First-principles data

Task: estimate the vdW-DF result for Sr2FeNiO6 (Fm-3m) (remark: doubtful).
Answer: spin polarization near the Fermi level -23.42 %